DFT results

transition-state theory on RPBE//r2SCAN+rVV10 run on amorphous SiO₂ surface with an OH density of 4.1 nm⁻², etch step (*O)SiF3 + HF(g) + HF(g) → *OH + HF(g) + SiF4(g) (HF breaking the last Si-O back bond, with a second HF as the proton's relay; once the site has reacted with 2 HF), Si site, starting bonds (Å): F 1.56, F 1.57, F 1.57, O 1.60, cell 1.45 nm² (remark: r2SCAN+rVV10 missed its lab check on barriers; a higher saddle may lie on the way; one patch of a glass that a learned potential made; one site of one small amorphous model; the products lie above the transition state; the surface is metastable, as it has a lower form) finished: log10(k/s⁻¹) from the adsorbed state at 25 °C = -5.3, log10(k/s⁻¹) from the adsorbed state at 250 °C = 1.6
transition-state theory on ωB97M-V//r2SCAN+rVV10 run on hydroxylated (1̄11)-oriented monoclinic HfO₂ bearing 2.3 terminal hydroxyls and 2.3 bridging hydroxyls (OH) per nm², etch step *Hf + *OH + HCl(g) → *Hf-Cl + H2O(g) (HCl turning OH into H2O), A = 1.31 nm² per surface cell (remark: not checked against measurements; a barrierless path may exist; a lower path may exist; the products lie above the transition state) finished: log10(k/s⁻¹) from the adsorbed state at 25 °C = 10.5, log10(k/s⁻¹) from the adsorbed state at 250 °C = 11.2, log10(k/s⁻¹) from the adsorbed state at 600 °C = 11.6
transition-state theory on r2SCAN+rVV10 run on Si(001)-(2×1) with all other surface sites capped by H, reaction Si2H6(g) → Si2H5* + H* (dissociative adsorption) at the two atoms of one dimer (bare Si and bare Si), lateral cell area of 2.36 nm² (remark: this method missed its lab check on barriers) finished: log10(k/s⁻¹) from the adsorbed state at 800 °C = 11.7, log10(k/s⁻¹) from the adsorbed state at 1000 °C = 11.7
transition-state theory on HSE06-D3(BJ)//r2SCAN+rVV10 run on m-ZrO₂(001) surface hydroxylated with 7.5 bridge-bonded OH per nm², reaction O-H* + AlEt3 → O-AlEt2* + C2H6 (first ligand exchange), lateral cell area of 1.07 nm² (remark: r2SCAN+rVV10 missed its lab check on barriers) finished: log10(k/s⁻¹) from the adsorbed state at 100 °C = 9.0, log10(k/s⁻¹) from the adsorbed state at 200 °C = 9.7, log10(k/s⁻¹) from the adsorbed state at 300 °C = 10.2, log10(k/s⁻¹) from the adsorbed state at 400 °C = 10.5
transition-state theory on r2SCAN+rVV10 run on uncovered Mo(110) surface, reaction N2H4 → NHNH2* + H* (dissociative adsorption), lateral cell area of 1.12 nm² (remark: this method missed its lab check on barriers) finished: log10(k/s⁻¹) from the adsorbed state at 100 °C = 7.0, log10(k/s⁻¹) from the adsorbed state at 200 °C = 8.2, log10(k/s⁻¹) from the adsorbed state at 300 °C = 9.0, log10(k/s⁻¹) from the adsorbed state at 400 °C = 9.6
transition-state theory on rev-vdW-DF2//r2SCAN+rVV10 run on otherwise clean Si(001)-2×1, reaction H* + H* → H2(g) (recombinative desorption) at the two atoms of one dimer (Si-H and Ge-H), 2.36 nm² cell (remark: r2SCAN+rVV10 missed its lab check on barriers; a higher saddle may lie on the way; other bonds change too; the surface rearranged as it relaxed) finished: log10(k/s⁻¹) at 400 °C = 0.4, log10(k/s⁻¹) at 600 °C = 3.4, log10(k/s⁻¹) at 800 °C = 5.3, log10(k/s⁻¹) at 1000 °C = 6.6
transition-state theory on RPBE//r2SCAN+rVV10 run on unpassivated CuO(111) surface, ligand transfer O* + NbF5 → O-NbF4* + F*, which hands F to a top Cu atom (originally bonded to 3 O), A = 1.39 nm² per surface cell (remark: not checked against measurements; a higher saddle may lie on the way; its electronic state is in doubt; r2SCAN+rVV10 distorts this crystal's cell) finished: log10(k/s⁻¹) from the adsorbed state at 150 °C = 3.1, log10(k/s⁻¹) from the adsorbed state at 250 °C = 4.8, log10(k/s⁻¹) from the adsorbed state at 350 °C = 6.0
transition-state theory on r2SCAN+rVV10 run on amorphous Si3N4 with 4.3 NH2 and 4.3 NH per nm², etch step (*N)3Si(NH2) + HF(g) + HF(g) → (*N)2SiF(NH2) + *NH + HF(g) (HF breaking the Si-N back bond, with a second HF as the proton's relay), site with one Si atom initially bonded to four N atoms (1.73, 1.73, 1.79, 1.79 Å), 1.16 nm² surface cell (remark: this method missed its lab check on barriers; a higher saddle may lie on the way; its edge-sharing tetrahedra may be unusually reactive; one patch of a glass that a learned potential made; one site of one small amorphous model; the saddle may be that of another motion; the surface is metastable, as it has a lower form) finished: log10(k/s⁻¹) from the adsorbed state at 25 °C = 0.3, log10(k/s⁻¹) from the adsorbed state at 250 °C = 5.5, log10(k/s⁻¹) from the adsorbed state at 600 °C = 8.3
transition-state theory on HSE06-D3(BJ)//r2SCAN+rVV10 run on clean Si(001)-(2×1) with one top-layer Sn neighbour that is not bonded to the reaction site, at the nearest like site, reaction PH3(g) → PH2* + H* (dissociative adsorption) at the two atoms of one dimer (bare Si and bare Si), lateral cell area of 2.36 nm² (remark: r2SCAN+rVV10 missed its lab check on barriers; the adsorbed state is at another site) finished: log10(k/s⁻¹) from the adsorbed state at 400 °C = 6.0, log10(k/s⁻¹) from the adsorbed state at 600 °C = 7.5, log10(k/s⁻¹) from the adsorbed state at 800 °C = 8.5, log10(k/s⁻¹) from the adsorbed state at 1000 °C = 9.1
transition-state theory on HSE06-D3(BJ)//r2SCAN+rVV10 run on clean a-InGaZnO₄ surface, etch step Br2(g) → Br (on 1 In and 1 Zn) + Br (on 1 O) (Br2 breaking its Br-Br bond), 1.16 nm² slab model (remark: not checked against measurements; a lower path may exist; one patch of a glass that a learned potential made) finished: log10 of the rate constant of crossing the barrier in s⁻¹ (from an intermediate, 25 °C) = 4.1, log10 of the rate constant of crossing the barrier in s⁻¹ (from an intermediate, 250 °C) = 7.6, log10 of the rate constant of crossing the barrier in s⁻¹ (from an intermediate, 600 °C) = 9.5
transition-state theory on r2SCAN+rVV10 run on H-terminated Ge(001)-(2×1) under +1.5% biaxial strain, reaction H* + H* → H2(g) (recombinative desorption) at neighbouring atoms of two dimers in one row (Ge-H and Ge-H), lateral cell area of 2.64 nm² (remark: this method missed its lab check on barriers) finished: log10(k/s⁻¹) at 300 °C = -0.9, log10(k/s⁻¹) at 400 °C = 1.2, log10(k/s⁻¹) at 500 °C = 2.8
transition-state theory on rev-vdW-DF2//r2SCAN+rVV10 run on uncovered Ru(0001) surface, reaction SiCl4 → SiCl3* + Cl* (dissociative adsorption), lateral cell area of 1.01 nm² (remark: r2SCAN+rVV10 missed its lab check on barriers) finished: log10(k/s⁻¹) from the adsorbed state at 400 °C = 11.0
transition-state theory on RPBE//r2SCAN+rVV10 run on GaN(0001), with OH on three in four of the top Ga atoms and H2O on the rest, reaction O-H* + HfCl4 → O-HfCl3* + HCl (first ligand exchange), lateral cell area of 1.05 nm² (remark: r2SCAN+rVV10 missed its lab check on barriers; other bonds change too; the polar slab has an unscreened field) finished: log10(k/s⁻¹) from the adsorbed state at 100 °C = 1.8
transition-state theory on r2SCAN+rVV10 run on otherwise bare Si(001)-(2×1) with one C atom immediately beneath the site, reaction H* + H* → H2(g) (recombinative desorption) at the two atoms of one dimer (Si-H and Si-H), lateral cell area of 2.36 nm² (remark: this method missed its lab check on barriers; a lower path may exist) finished: log10(k/s⁻¹) at 400 °C = -5.6, log10(k/s⁻¹) at 600 °C = -1.2, log10(k/s⁻¹) at 800 °C = 1.5, log10(k/s⁻¹) at 1000 °C = 3.4
transition-state theory on ωB97M-V//r2SCAN+rVV10 run on hydroxylated α-Al2O3(0001), with 15.3 bridging OH per nm², reaction O-H* + O-SiH2Cl* → (O)2SiH2* + HCl (later ligand exchange; following O-H* + SiH2Cl2 → O-SiH2Cl* + HCl; the grafted Si is bonded to one O of the surface), 1.37 nm² cell (remark: r2SCAN+rVV10 missed its lab check on barriers; the products lie above the transition state) finished: log10(k/s⁻¹) at 100 °C = 5.5, log10(k/s⁻¹) at 200 °C = 6.9, log10(k/s⁻¹) at 300 °C = 7.8, log10(k/s⁻¹) at 400 °C = 8.5
transition-state theory on rev-vdW-DF2//r2SCAN+rVV10 run on Rh(111) with 4.0 Cl/nm² on the terrace, etch step *RhCl2 + *Cl → RhCl3(g) (the Rh is an adatom, and takes Cl from the terrace), A = 0.99 nm² per surface cell (remark: not checked against measurements; a higher saddle may lie on the way; its electronic state is in doubt; r2SCAN+rVV10's magnetism here may be an artefact; the products lie above the transition state) finished: log10(k/s⁻¹) for barrier crossing at 25 °C = 8.4, log10(k/s⁻¹) for barrier crossing at 250 °C = 10.2, log10(k/s⁻¹) for barrier crossing at 600 °C = 11.2
transition-state theory on rev-vdW-DF2//r2SCAN+rVV10 run on uncovered W(110) surface, reaction BCl3 → BCl2* + Cl* (dissociative adsorption), lateral cell area of 1.13 nm² (remark: r2SCAN+rVV10 missed its lab check on barriers) finished: log10(k/s⁻¹) from the adsorbed state at 100 °C = 11.8, log10(k/s⁻¹) from the adsorbed state at 200 °C = 12.1
transition-state theory on rev-vdW-DF2//r2SCAN+rVV10 run on α-AlF₃(011̄2) at its sixfold-coordinated site, ligand transfer F* + BCl3 → Cl* + BFCl2, which hands Cl to a top Al atom (originally bonded to 6 F), A = 1.92 nm² per surface cell (remark: r2SCAN+rVV10 missed its lab check on barriers; a lower path may exist; a more strongly bound state lies off this path) finished: log10(k/s⁻¹) from the adsorbed state at 150 °C = 3.3, log10(k/s⁻¹) from the adsorbed state at 250 °C = 5.1, log10(k/s⁻¹) from the adsorbed state at 350 °C = 6.3
transition-state theory on r2SCAN+rVV10 run on anatase TiO₂(001) surface hydroxylated with 4.7 singly coordinated (terminal) OH per nm², reaction O-H* + MoO2Cl2 → O-MoO2Cl* + HCl (first ligand exchange), lateral cell area of 1.28 nm² (remark: this method missed its lab check on barriers; a more strongly bound state lies off this path; the products lie above the transition state) finished: log10(k/s⁻¹) from the adsorbed state at 100 °C = 5.5, log10(k/s⁻¹) from the adsorbed state at 200 °C = 6.9, log10(k/s⁻¹) from the adsorbed state at 300 °C = 7.9, log10(k/s⁻¹) from the adsorbed state at 400 °C = 8.5